First-principles data

## Pb6S2Te3Se (space group Amm2)
r2SCAN results
remark: doubtful: the cell and its end members may not have kept one structure
mixing energy relative to Pb3SSe2 and Pb3STe2 in the I4/mmm structure: 10.48 meV atom⁻¹

## orthorhombic Pb3STeSe (space group Cmcm, orthorhombic)
r2SCAN results
remark: doubtful: the cell and its end members may not have kept one structure
mixing energy relative to Pb3SSe2 and Pb3STe2 in the I4/mmm structure: 15.08 meV atom⁻¹